Calculated properties

## Ta2Nb2Pt5 (Immm)
GGA-PBEsol results
volume: 16.0 Å³ per atom

## (10-10) ScRuIn surface (P-62m, #189), 17.5 Å film
HSE results
remark: doubtful: it includes the strain energy of another functional's geometry
surface energy: 1.42 J/m²

## LaYGa₂Al₂ (P-3m1, #164), neutral vacant La site, 24-atom cell
r²SCAN results
density of states within about 0.4 eV of the Fermi level: 0.533 states/eV per atom

## AgCoCl₃, neutral vacant Co site in a sheet, 20-atom cell
HSEsol results
remark: not the ground state; doubtful
ionization potential: 7.46 eV

## KIrS₂ (R3m, #160), substitutional Se impurity at the S site (site 1 of 2), 1 in 14
r²SCAN results
lattice constant a: 3.704 Å
lattice constant c: 20.59 Å
mean distance from the doped site to its 3 nearest neighbours: 2.494 Å
change in volume per atom: 1.061 %

## Fe₂Pd₈Sb (C2/m, #12)
HSE results
net moment: 0.77 μB per atom

## Ca₄Mg (I4/m, #87)
PET-OMAD-S (machine-learned potential) results
volume: 36.4 Å³ per atom

## (001) RbAuBr₄ surface (P2₁/c, #14), 4.4 Å film
HSE results
mean distance to the nearest neighbour: 2.635 Å
distance between the film's outermost nuclei: 2.946 Å
shortest distance between two atoms: 2.438 Å

## K2CuVSe4 (Fddd), (100) surface, 5.5 Å film
r²SCAN results
largest spin moment on one atom: 1.958 μB

## HfZn₃Al₂Ga (C2/m, #12)
r2SCAN+SOC results
volume: 17.8 Å³ per atom

## (11-20) Al₄PAs₃ surface (P3m1, #156), 6.0 Å film
HSE results
mean distance to the nearest neighbour: 2.392 Å
distance between the film's outermost nuclei: 4.430 Å
shortest distance between two atoms: 2.302 Å

## rutile GeO₂ (P4₂/mnm, #136), substitutional Cu impurity at the Ge site, 1 in 8
r²SCAN results
lattice constant a: 4.435 Å
lattice constant c: 2.860 Å
mean distance from the doped site to its 6 nearest neighbours: 1.912 Å
change in volume per atom: 0.765 %